- AlBN₂ (Pmc2₁), (010)-oriented surface, 15.0 Å film: PET-OMAD-S+D3(BJ) (machine-learned potential) surface energy 3.2 J/m2
- wurtzite mercuric sulfide, (10-10)-oriented surface, 14.7 Å film: PET-MAD-S 1.6 (machine-learned potential) surface energy 0.2 J/m2
- manganese chloride (MnCl₂) (C2/m), Se replacing Cl (Se_{Cl}), 1 in 24: DFT (LDA) (remark: doubtful: it includes the strain energy of another functional's geometry) ΔE_sub 1.8 eV
- Cd₃Se₂Te₂Zn (Amm2): DFT-r2SCAN computed energy gap 0.9 eV